First-principles data

K2MnF6 in P63mc
functional: r2SCAN+U
crystal density: 3.18 g/cm³
ΔE vs. competing phases: -62 meV/atom
experimental value: density = 2.93 g/cm³ (hexagonal, pycnometry)

NaLaZnWO6 in C2/m, No. 12
functional: HSE06
theoretical band gap: 4.7 eV

ThMn2AlGe in I4mm, No. 107
functional: r²SCAN
site magnetic moment (max.): 3.64 μB
net magnetization: 0.00 T
magnitude of the spin polarization at the Fermi level: 0.0 %
min(E_non-FM) − EFM: -48 meV per magnetic atom

Tl2TiO3 in Cmcm, No. 63
functional: PBE
formation energy per atom: -1.9 eV atom⁻¹

La3Y4Th4 in I4/mmm, No. 139
functional: PBEsol
volume per atom: 31 Å^3/atom

Ca2EuB6 in P6/mmm
functional: r²SCAN
net magnetization: 0.8 μB/atom

Zr2Zn in I4/mmm, No. 139
functional: r²SCAN
volume per atom: 20 Å^3/atom

sodium ethanedioate in P-1, No. 2
functional: HSE06
theoretical direct gap Eg^dir: 5.49 eV
crystal density: 2.26 g/cm³
ΔE vs. competing phases: 27 meV/atom

CsSnPO4 in P-1, No. 2
functional: r²SCAN
volume per atom: 21 Å^3/atom

hematophanite (Pb4Fe3O8Cl)
functional: r2SCAN+U
formation energy per atom: -1.5 eV atom⁻¹

Rb2PbCrCl6 in P-1, No. 2
functional: r2SCAN+rVV10
net magnetization: 0.0 μB/atom

MoIBr2 in Cmcm
functional: r2SCAN+U
theoretical direct gap Eg^dir: 2.62 eV